DFT results

Within WC, orthorhombic Al$_8$CuRhPtCo in Cmmm (remark: doubtful: it includes the strain energy of another functional's geometry) is found to have an energy of mixing ΔE$_{mix}$ (reference states: CoRh$_2$CuAl$_8$ and CoPt$_2$CuAl$_8$, both in space group Cmmm) of 3.059 meV per atom.